Simulation summary

Within DFT-r2SCAN, Hf on La's site next to N on O's site in hexagonal La2O3 (P-3m1) (charge -2, at a 4-fold site of O, C1 but nearly Cs symmetry, local vibrational mode: the 2nd highest of 2, mainly a stretch of Hf-N) (remark: its lab check passed, but had no case like this; may lie within the host's longitudinal optical band) is found to have an isotopic shift in harmonic frequency on replacing the defect's ¹⁴N with ¹⁵N of -3.6 cm-1. A W substitutional on Hf next to a H interstitial defect in HfZrO₄ (hafnium zirconium oxide) (#7) (net magnetization 1 μB (q = +2), 2 μB (q = +1), metastable geometry for q = +2) was studied in HISS (remark: the pair isn't bound at some charges; the host also self-traps holes; such values missed their lab check), where its vertical emission energy for radiative capture of a hole by the defect in charge state +1 equals 2.50 eV and its E_opt (vertical), hole photoionization to the valence band from charge +2 equals 4.43 eV. An O atom (bonded to 2 In and 1 Ga; 2.87 Å from the defect) at an O vacancy (charge +2; the missing O was bonded to 3 In; nearest metals In at 2.3 Å, In at 2.6 Å, Ga at 2.9 Å, In at 3.3 Å and Ga at 3.4 Å) in amorphous In-Ga mixed oxide with a molar In-to-Ga ratio of 2:1 was studied in HSE06 on r²SCAN geometries (remark: such values missed their lab check; a learned potential made the glass), where its ¹⁷O quadrupolar coupling constant C_Q equals 4.85 MHz. Within optB86b-vdW on r²SCAN geometries, a Fe substitutional on Si in TiSi (titanium silicide) (#62) is found to have a local magnetic moment on Fe of 0.96 Bohr magnetons. An O atom (bonded to 2 In and 2 Ga; 3.20 Å from the defect) at an O vacancy with one H 3.4 Å away (charge -1; as H on metal; the missing O was bonded to 1 In, 1 Ga and 2 Zn; the metals nearest to the vacant site are In at 1.4 Å, In at 2.1 Å, In at 2.1 Å, Zn at 3.0 Å and Ga at 3.4 Å) in amorphous multicomponent oxide with In, Ga and Zn cations in a mole ratio of 4:2:3 was studied in DFT-r2SCAN (remark: not checked against measurements; a learned potential made the glass; metals trap two of the electrons, and in HSE06 such forms are almost never as stable as charge +1; without the cell's charged background, about 0.2 eV higher per unit of positive charge; with the core hole its sign may differ), where its ΔE_B(O 1s, initial state) with respect to the pristine-film O average equals -0.38 eV and its defect-induced initial-state shift in the O 1s binding energy of the same atom equals 0.04 eV. Within r²SCAN+rVV10, an O atom (in CHO; bonded to C, and to Ge of the surface) of reacted CO (turned into CHO2 (with OH from the slab, on Ge)) on (OH + H)/Ge(100)-(2×1) (one pair per dimer, all OH on one side of the row) (adsorbed at an areal density of 0.78/nm²) (remark: other products may be lower) is found to have an O–C bond length of 1.31 Å, an adsorbate–surface O–Ge bond length of 1.88 Å and a height z (z = 0 at the top heavy atom of the adsorbate-free surface) of 0.0 Å. Within DFT-HSE06, an Al substitutional on Sn next to a Sb substitutional on Sn in rutile SnO₂ (charge +1, spin 1/2, about C1 symmetry, nucleus: Sn with 6 O at 2.03 to 2.22 Å, 2.22 Å from the atom with the most spin, the lower in isotropic coupling's size of 2 such) is found to have a ∫(ρ↑ − ρ↓) dV over the atom's Voronoi cell of -0.006 electrons, a s-projected spin magnetization within the atom's PAW sphere of -0.003 electrons, a p contribution to the site's PAW-sphere spin magnetisation of -0.006 electrons, an integrated d spin density inside the atomic PAW sphere of -0.002 electrons and a f-electron spin density integrated over the atomic PAW sphere of 0.001 electrons. An Os substitutional on Ga in cubic GaP (spin state with total moment 1 μB for defect charge 0 and 2 μB for defect charge -1) was studied in DD-r²SCAN (remark: the spin is unsure; such values missed their lab check), where its vertical transition energy for radiative electron capture, initial charge state 0 equals 0.64 eV, its vertical excitation energy from the defect level to the CBM, initial charge state -1 equals 0.99 eV, its vertical emission energy for radiative capture of a hole by the defect in charge state -1 equals 1.37 eV and its E_opt (vertical), hole photoionization to the valence band from charge 0 equals 1.71 eV. Within LAK on r²SCAN geometries, an O atom (bonded to 3 In and 1 Zn at 2.00 to 2.28 Å) in amorphous In-Zn mixed oxide with a molar In-to-Zn ratio of 2:1 (defect-free quenched configuration #6) (remark: such values missed their lab check; a learned potential made the glass) is found to have a ¹⁷O quadrupolar coupling constant C_Q of 2.20 MHz. Within ωB97X-D3(BJ), gaseous P(OH)(OiPr)2 (name: hydroxydiisopropoxyphosphine) is found to have a minimum P–O distance between central atom and ligand of 1.622 Å, a longest P–O distance from the central atom to a ligand of 1.638 Å, a smallest O–P–O bond angle of 97 degrees and a widest O–P–O angle of 103 degrees. Al on Si's site next to a vacancy of C in 4H-SiC (P63mc) (on the hexagonal site of C and the quasi-cubic site of Si, net spin 1 μB at charge 0 and 0 μB at charge -1) was studied in HISS (remark: the spin is unsure; such values missed their lab check), where its relaxation energy in charge state 0, from the equilibrium geometry of charge state -1 equals 0.66 eV, its S (q = 0, from the q = -1 geometry) equals 16, its effective phonon energy ħΩ in charge state 0, along the 0/-1 configuration coordinate equals 37 meV, its relaxation energy in charge state -1, from the equilibrium geometry of charge state 0 equals 0.53 eV, its S (q = -1, from the q = 0 geometry) equals 12 and its effective phonon energy ħΩ in charge state -1, along the 0/-1 configuration coordinate equals 38 meV. a shorted capacitor of polar (Pca21) Hf0.5Zr0.5O2 (001) between Ti-ended TiN(111) electrodes (8 cation planes thick, ordered alloy, rock-salt TiN strained to fit the film, abrupt single-domain model, polarization counted from cubic fluorite, with 1/2 O removed and 1/2 F added for each outermost cation at its top interface, polarized away from the top interface) was studied in spin-polarized r²SCAN+rVV10 on geometries relaxed without spin (remark: the same calculation in HSE06 missed its lab check; the film became distorted at an interface), where its Φ_n (P pointing away from the interface) equals 0.93 eV, its E_C − E_F at the interface that the polarisation points towards equals 0.40 eV, its p-type SBH (polarization away from the interface) equals 3.65 eV and its hole injection barrier at the electrode to which the polarization points equals 4.18 eV.